SevenNet-0 (machine-learned potential) gives Ru3Co2Al5 intermetallic [P2/m] (uniaxially strained by +0.5% along [100]) a volume of 13 Å³/atom.